When MoO2Cl2 on unpassivated TiN(100) (adsorbed as the whole molecule, 0.86 per square nanometre) is calculated with vdW-DF2, the shortest bond from adsorbate O to surface Ti is 1.96 Å.